- tetragonal Ta2FeO6 (P4_2/mnm): r²SCAN+U averaged Fe self-IFC 136 N/m, averaged Ta self-IFC 449 N/m, averaged O self-IFC 225 N/m
- monoclinic MnSO4·H2O (C2/c): r²SCAN+U averaged Mn self-IFC 144 N/m, averaged H self-IFC 251 N/m, averaged S self-IFC 1234 N/m, averaged O self-IFC 399 N/m
- triclinic AgMgC2O6 (P-1): DFT (r2SCAN) averaged Ag self-IFC 160 N/m, averaged Mg self-IFC 149 N/m, averaged C self-IFC 868 N/m, averaged O self-IFC 398 N/m
- Y2CSe (R3m): DFT (r2SCAN) averaged Y self-IFC 151 N/m, averaged C self-IFC 116 N/m, averaged Se self-IFC 106 N/m
- pyrite CuTe2: DFT (r2SCAN) averaged Cu self-IFC 38 N/m, averaged Te self-IFC 78 N/m
- rhombohedral MgAs2Te4 (R-3m): r²SCAN+rVV10 averaged Mg self-IFC 54 N/m, averaged As self-IFC 66 N/m, averaged Te self-IFC 72 N/m
- orthorhombic Ga3Co2Ca (Cmcm): DFT (r2SCAN) averaged Ca self-IFC 58 N/m, averaged Co self-IFC 141 N/m, averaged Ga self-IFC 124 N/m
- Ca5Si2N6 (C2/c): DFT (r2SCAN) averaged Ca self-IFC 128 N/m, averaged Si self-IFC 532 N/m, averaged N self-IFC 245 N/m
- monoclinic Cd2ZrF8·6H2O (C2/c): r²SCAN+rVV10 averaged Cd self-IFC 163 N/m, averaged Zr self-IFC 446 N/m, averaged O self-IFC 563 N/m, averaged H self-IFC 255 N/m, averaged F self-IFC 108 N/m
- monoclinic Ni3Se4O10Cl2 (C2/m): r²SCAN+U averaged Ni self-IFC 157 N/m, averaged Se self-IFC 521 N/m, averaged Cl self-IFC 92 N/m, averaged O self-IFC 234 N/m
- orthorhombic PdLaGe2 (Cmcm): DFT (r2SCAN) averaged La self-IFC 85 N/m, averaged Pd self-IFC 128 N/m, averaged Ge self-IFC 109 N/m
- monoclinic Ga2Sr3As4 (C2/c): r²SCAN+rVV10 averaged Sr self-IFC 68 N/m, averaged Ga self-IFC 121 N/m, averaged As self-IFC 113 N/m
- tetragonal NiC4N6 (P4_2/mnm): DFT (r2SCAN) averaged Ni self-IFC 184 N/m, averaged C self-IFC 950 N/m, averaged N self-IFC 654 N/m
- orthorhombic IrEuGe2 (Cmcm): DFT (r2SCAN) averaged Eu self-IFC 71 N/m, averaged Ir self-IFC 197 N/m, averaged Ge self-IFC 129 N/m
- cubic PtCeBa2O6 (Fm-3m): DFT (r2SCAN) averaged Ba self-IFC 78 N/m, averaged Ce self-IFC 344 N/m, averaged Pt self-IFC 649 N/m, averaged O self-IFC 169 N/m
- Y3MnInS7 (P63): DFT (r2SCAN) averaged Y self-IFC 108 N/m, averaged Mn self-IFC 77 N/m, averaged In self-IFC 184 N/m, averaged S self-IFC 113 N/m
- cubic Ca3N2 (Ia-3): DFT (r2SCAN) averaged Ca self-IFC 125 N/m, averaged N self-IFC 112 N/m
- trigonal HgGeS (P3m1): r²SCAN+rVV10 averaged Hg self-IFC 9 N/m, averaged Ge self-IFC 118 N/m, averaged S self-IFC 127 N/m
- tetragonal Al2NiO4 (P4_122): r²SCAN+U averaged Ni self-IFC 258 N/m, averaged Al self-IFC 354 N/m, averaged O self-IFC 274 N/m
- monoclinic ThPo2Br2 (C2/m): r²SCAN+rVV10 averaged Th self-IFC 144 N/m, averaged Po self-IFC 74 N/m, averaged Br self-IFC 60 N/m
- CaZnOS (P63mc): DFT (r2SCAN) averaged Ca self-IFC 118 N/m, averaged Zn self-IFC 138 N/m, averaged O self-IFC 163 N/m, averaged S self-IFC 127 N/m
- rhombohedral Ge2SeS (R3m): r²SCAN+rVV10 averaged Ge self-IFC 108 N/m, averaged Se self-IFC 122 N/m, averaged S self-IFC 103 N/m
- tetragonal In2Pt8As (P4/mmm): DFT (r2SCAN) averaged Pt self-IFC 147 N/m, averaged In self-IFC 135 N/m, averaged As self-IFC 173 N/m
- CuAlCr4Te8 (F-43m): r²SCAN+rVV10 averaged Cu self-IFC 62 N/m, averaged Al self-IFC 128 N/m, averaged Cr self-IFC 143 N/m, averaged Te self-IFC 120 N/m
- orthorhombic FeYSr2O5 (Cmc2_1): r²SCAN+U averaged Sr self-IFC 122 N/m, averaged Y self-IFC 245 N/m, averaged Fe self-IFC 314 N/m, averaged O self-IFC 151 N/m
- triclinic SrSi7P10 (P1): DFT (r2SCAN) averaged Sr self-IFC 21 N/m, averaged Si self-IFC 242 N/m, averaged P self-IFC 190 N/m
- Ba7Sn(BO3)6 (R-3): DFT (r2SCAN) averaged Ba self-IFC 104 N/m, averaged Sn self-IFC 410 N/m, averaged B self-IFC 594 N/m, averaged O self-IFC 284 N/m
- trigonal Hf2MnBa3O9 (P-3m1): r²SCAN+U averaged Ba self-IFC 123 N/m, averaged Mn self-IFC 369 N/m, averaged Hf self-IFC 354 N/m, averaged O self-IFC 171 N/m
- corundum-type Nb2Mg4O9: DFT (r2SCAN) averaged Mg self-IFC 162 N/m, averaged Nb self-IFC 547 N/m, averaged O self-IFC 223 N/m
- triclinic NaPrSe2O8 (P-1): DFT (r2SCAN) averaged Na self-IFC 29 N/m, averaged Pr self-IFC 198 N/m, averaged Se self-IFC 963 N/m, averaged O self-IFC 266 N/m
- SrGe2B2O8 (Pnma): DFT (r2SCAN) averaged Sr self-IFC 108 N/m, averaged Ge self-IFC 625 N/m, averaged B self-IFC 464 N/m, averaged O self-IFC 341 N/m
- Cs4SnBr6 (R-3c): r²SCAN+rVV10 averaged Cs self-IFC 27 N/m, averaged Sn self-IFC 62 N/m, averaged Br self-IFC 30 N/m